Computed values

With r2SCAN+rVV10, we obtain for SrTiO3 perovskite (1 Al replacing Ti, 1 H interstitial, 4-f.u. cell) (lowest-energy configuration found, zero stress, space group P1, pseudocubic axes with a ≤ b ≤ c) (remark: not checked against measurements) a length of lattice vector a of 3.851 Å, a b of 3.902 Å, a lattice constant c of 3.913 Å, a cell volume divided by the number of formula units of 58.78 Å^3, an average inter-octahedral bond angle at the shared anions of 171.7 ° and a max(abs(α − 90°), abs(β − 90°), abs(γ − 90°)) of 0.7 °.
With r2SCAN+rVV10 with HSE06 band edges, we obtain for an interstitial arsenic atom in CdI2-type hafnium(IV) sulfide (dopant-favourable growth limit, μ_As − μ_As(elemental) = 0 eV) (remark: a lower state may be missing; the guest may have taken a host atom's site; not converged with the cell's size; not checked against measurements) a formation energy E_f of the defect with charge +3 for a Fermi level at the top of the valence band of -1.41 eV and a defect formation energy E^f for a mid-gap Fermi level of 1.37 eV.
Calculations on methoxo(methyl)bis(methylcyclopentadienyl)hafnium adsorbed on a full inhibitor layer of butanal (bound by butanal → C4H7O* + ½ H2; 3.8 per nm²), less one molecule per cell, on bare Ru(0001) (1.57 nm² cell, gas at 10 Pa) with transition-state theory on rev-vdW-DF2//r2SCAN+rVV10 (remark: not checked against measurements; with estimated vibrations) yield a log10 θ_eq of the intact molecule at 250 °C, neglecting reactions of -6.9.
Calculations on an O atom (bonded to 2 In and 1 Ga; 2.75 Å from the defect) at an O vacancy holding one H (charge -1; as H on metal; the missing O was bonded to 2 In and 1 Ga; nearest metals In at 1.8 Å, In at 2.2 Å, Ga at 2.9 Å, Ga at 3.2 Å and Ga at 3.2 Å) in In-Ga-O in the amorphous phase (In:Ga at. ratio 2:1) with HSE06 on r2SCAN geometries (remark: such values missed their lab check; a learned potential made the glass; it may ionize in a larger cell; metals trap two of the electrons, and in HSE06 such forms are almost never as stable as charge +1) yield a ¹⁷O quadrupolar coupling constant C_Q of 4.30 MHz.
Calculations on a free-standing (111) slab of monoclinic (P21/c) Hf0.5Zr0.5O2 with 8 cation layers (interleaved Hf and Zr planes, each face modified by 4 replacement(s) of one O with 2 F per 49 Å² cell) with r2SCAN+rVV10 (remark: not checked against measurements) yield a γ_surf (mean of both faces, relative to the crystal and free HF and H2O at 0 K) of -0.79 J m⁻², a formation energy relative to bulk monoclinic P21/c and gas-phase HF and H2O at 0 K of -151.7 meV per cation, an E_sub per substitution of 2 F for one O on the pristine slab, using HF and producing H2O (negative when energetically favoured) of -1.864 eV, a magnitude of the vacuum potential step across the slab of 0.03 eV and an ionization potential change ΔI compared with the bare slab (bulk valence band top to vacuum level, both faces averaged) of 2.56 eV.
With ωB97X-D3(BJ), we obtain for gaseous Co(CO)2(NO)(NCMe)⁻ (doublet, anion of: (acetonitrile)dicarbonyl(nitrosyl)cobalt) (remark: the ion is at best metastable) a cobalt–carbon distance (centre to ligand) of 1.764 Å, a shortest centre–ligand Co–N bond distance of 1.834 Å, a longest Co–N distance from the central atom to a ligand of 2.023 Å, an angle between two Co–C bonds of 100 °, a C-Co-N bond angle (min.) of 114 ° and a largest C–Co–N bond angle of 118 °.
With r2SCAN, we obtain for the (323) twin boundary in θ-CuAl2 a largest interstitial void radius, measured to the nearest nucleus of 2.07 Å.
With r2SCAN, we obtain for an O vacancy in a stack of monoclinic HfO2(010) sandwiched between TiN(001) electrodes (within the monoclinic HfO2 layer, d = 9.9 Å from the electrode's outermost plane, interface 2, 3 Hf neighbours, 9.4×10¹³ cm^-2) (remark: one site in one model) a stable charge state for E_F at the electrode Fermi level of 0.00 e, a number of electrons the electrode gains from the defect, from Bader analysis of 0.01 and a shortest cross-vacancy Hf-Hf distance of 3.28 Å.
Calculations on wurtzite Al0.75Sc0.25N with O on 6.25% of the anion sites and compensating vacancies on 2.08% of the cation sites ((0001) film at +2% biaxial strain, one quasi-random Al35Sc12N45O3 cell) with r2SCAN (remark: not checked against measurements) yield a unit-cell dimension a of 3.289 Å and a c of 4.913 Å.
Calculations on a full inhibitor layer of acetylacetone (enol) (bound by Hacac + OH* → C5H7O2* + H2O) on hydroxylated monoclinic ZrO2 (-111) surface with a bridging OH density of 4.5 nm⁻² (1.33 nm² surface unit cell, packing density 3.0 molecules/nm²) with ωB97M-V//r2SCAN+rVV10 (remark: r2SCAN+rVV10 missed its lab check on layers' densities and losses) yield a reaction energy per molecule, averaged over the layer of -1.02 eV and a ΔE for re-adding the most weakly bound molecule to the layer of -0.77 eV.
With harmonic transition-state theory on rev-vdW-DF2, we obtain for the reaction SiCl2CH2CHCH2* → SiClCH2CHCH2* + Cl* on Si-terminated NiSi2(111) (remark: this method missed its lab check on barriers) a base-10 logarithm of the forward reaction rate constant in s⁻¹ at 200 °C of 5.6, a base-10 logarithm of the forward reaction rate constant in s⁻¹ at 300 °C of 6.9, a base-10 logarithm of the forward reaction rate constant in s⁻¹ at 400 °C of 7.7 and a log10 of the backward rate constant in site⁻¹ s⁻¹ at 300 °C and unit coverages of 5.2.
With HSE06 ΔSCF on r2SCAN geometries, we obtain for an O atom (neighbours Ga at 1.82 Å (which has 3 O), Zn at 1.94 Å (4 O), In at 2.07 Å (5 O); 2.84 Å from the defect) at an O vacancy (charge 0; the missing O was bonded to 2 In and 1 Ga; nearest metals In at 1.7 Å, Ga at 1.7 Å, In at 1.8 Å, Zn at 3.4 Å and In at 3.8 Å) in InGaZnO4 (amorphous, low density, 4.75 g/cm³) (remark: not checked against measurements; a learned potential made the glass) an O 1s core-level shift (CLS) from the mean O binding energy in the pristine film of 0.04 eV.